With r²SCAN+rVV10, we obtain for Zn/Nb co-doped zinc-blende GaN (4.17% Zn and 2.08% Nb, as fractions of cation sites) (fully relaxed, single Ga45Zn2NbN48 SQS) an effective coordination number (ECN) of N of 4.0 and a mean interatomic distance from N to its bonded neighbors of 1.947 Å.
With r²SCAN+rVV10, we obtain for wurtzite Al0.83Sc0.17N with 2.08% Y on the cation sublattice (fully relaxed, single Al39Sc8YN48 SQS) an effective coordination number (ECN) of N of 3.8 and a mean interatomic distance from N to its bonded neighbors of 1.920 Å.
With r²SCAN+rVV10, we obtain for Mg-Si co-doped wurtzite GaN with 16.7% Mg and 16.7% Si on the cation sites ((0001) epitaxial film, -2% biaxial strain, alloy modeled by one Ga32Mg8Si8N48 SQS) an effective coordination number (ECN) of N of 3.7 and a mean interatomic distance from N to its bonded neighbors of 1.888 Å.
With r²SCAN+rVV10, we obtain for zincblende Ga0.75Sc0.25N with 2.08% In cation substitution (fully relaxed, single Ga35Sc12InN48 SQS) an effective coordination number (ECN) of N of 3.9 and a mean interatomic distance from N to its bonded neighbors of 1.984 Å.
With r²SCAN+rVV10, we obtain for vacancy-compensated layered hexagonal Al0.75Sc0.25N (buckling fixed at zero, 6.25 cation% Mg, 2.08% of N sites vacant) (fully relaxed, single Al33Sc12Mg3N47 SQS) an effective coordination number (ECN) of N of 4.6 and a mean interatomic distance from N to its bonded neighbors of 1.999 Å.
Calculations on Ca-Si co-doped wurtzite GaN with 8.33% Ca and 8.33% Si on the cation sites (fully relaxed, single Ga40Ca4Si4N48 SQS) with r²SCAN+rVV10 yield an effective coordination number (ECN) of N of 3.7 and a mean interatomic distance from N to its bonded neighbors of 1.928 Å.
Calculations on layered hexagonal AlN alloyed with Zn and W (6.25% and 2.08% of the cation sublattice, respectively), flat layers imposed (fully relaxed, single Al44Zn3WN48 SQS) with r²SCAN+rVV10 yield an effective coordination number (ECN) of N of 4.6 and a mean interatomic distance from N to its bonded neighbors of 1.949 Å.
Calculations on AlN:Ca,O (rock salt, Ca cation fraction 4.17%, O anion fraction 4.17%) (fully relaxed, single Al46Ca2N46O2 SQS) with r²SCAN+rVV10 yield an effective coordination number (ECN) of N of 5.9 and a mean interatomic distance from N to its bonded neighbors of 2.028 Å.